Computed values

When S substituting for Al at the Σ5 (310)[001] symmetric tilt grain boundary in L1_2-Al3Sc (solute replacing Al at 0.2 Å from the GB plane, coverage of 1 atom per 1.06 nm²) is calculated with r2SCAN meta-GGA (remark: not checked against measurements), the E_seg relative to a substitutional site in bulk Al3Sc (negative if bound) is -1.65 eV.